Computed values

crystal; space group; functional; result
orthorhombic CaAu3Zn2; Cmcm; r2SCAN; mean atomic volume 20.1 A^3/atom
tetragonal Mg2ZrRh; I4/mmm; r2SCAN; "CIELAB lightness 78; a* value 1; color parameter b* 2; chroma (C*_ab) 3"
cubic Rb2KBiF6; Fm-3m; r2SCAN; average electron effective mass 3.50 mₑ
tetragonal HfZr2NbO; P4/mmm; r2SCAN; "CIELAB lightness 81; a* value 0.00; color parameter b* 5; chroma (C*_ab) 5"
triclinic CsSb2Cl7; P-1; r²SCAN+rVV10; mean atomic volume 30.7 A^3/atom
monoclinic InSnF7; P2_1/c; r2SCAN; "C11 96.1 GPa; C12 23.4 GPa; C13 50.4 GPa; C22 87.1 GPa; C23 52.1 GPa; C33 130 GPa"
Y3Cu6Ga5; Immm; r2SCAN; "orbital-resolved DOS at E_F for Y 4d (eV⁻¹ per Y atom) 0.87; orbital-resolved DOS at E_F for Cu 3d (eV⁻¹ per Cu atom) 0.13; orbital-resolved DOS at E_F for Ga 4s (eV⁻¹ per Ga atom) 0.050; orbital-resolved DOS at E_F for Ga 4p (eV⁻¹ per Ga atom) 0.47"
tetragonal Ca2TiPt7P3; I-4m2; r2SCAN; "orbital-resolved DOS at E_F for Ca 3d (eV⁻¹ per Ca atom) 0.19; orbital-resolved DOS at E_F for Ti 3d (eV⁻¹ per Ti atom) 1.03; orbital-resolved DOS at E_F for Pt 5d (eV⁻¹ per Pt atom) 0.34; orbital-resolved DOS at E_F for P 3p (eV⁻¹ per P atom) 0.33"
BaMg2GaGe; I4mm; r2SCAN; "Ga–Ge nearest-neighbor distance 2.59 angstrom; Mg–Ge nearest-neighbor distance 2.83 angstrom; Ba–Ge nearest-neighbor distance 3.52 angstrom"
monoclinic YNi11Si; C2/m; r2SCAN; "orbital-resolved DOS at E_F for Y 4d (eV⁻¹ per Y atom) 0.26; orbital-resolved DOS at E_F for Ni 3d (eV⁻¹ per Ni atom) 1.08; orbital-resolved DOS at E_F for Si 3p (eV⁻¹ per Si atom) 0.26"
monoclinic PdPtS4; C2/m; r²SCAN+rVV10; "C44 52.1 GPa; C55 12.7 GPa; C66 8.8 GPa; C15 -0.1 GPa; C25 -4.4 GPa; C35 -22.9 GPa"
Ba2SrCaPd; P4/mmm; r2SCAN; "absorptive part of the interband relative permittivity at 0.5 eV 35; absorptive part of the interband relative permittivity at 0.75 eV 33; absorptive part of the interband relative permittivity at 1 eV 28; absorptive part of the interband relative permittivity at 1.25 eV 17; absorptive part of the interband relative permittivity at 1.5 eV 15; absorptive part of the interband relative permittivity at 2 eV 7.5"
tetragonal MgZn2Al2; I4/mmm; r2SCAN; "average volume of magnesium atoms by Bader partitioning 7.4 Å^3; average volume of zinc atoms by Bader partitioning 25.9 Å^3; average volume of aluminum atoms by Bader partitioning 14.3 Å^3"
tetragonal Co2IrGa3; P4/mmm; r2SCAN; "cobalt 3d occupation number per atom 8.0; DOS-weighted average of E − E_F over occupied Co 3d states -1.88 eV; iridium 5d occupation number per atom 8.1; DOS-weighted average of E − E_F over occupied Ir 5d states -3.39 eV; gallium 4s occupation number per atom 1.0; DOS-weighted average of E − E_F over occupied Ga 4s states -8.11 eV"
orthorhombic Eu(OH)At; Pnma; HSE06; theoretical minimum direct band gap 2.09 eV
half-Heusler MgPtSb; F-43m; r2SCAN; "C_abs/V of a small sphere in water (400–700 nm) 26 μm²/μm³; C_abs/V of a small sphere in water (700–1350 nm) 7.5 μm²/μm³"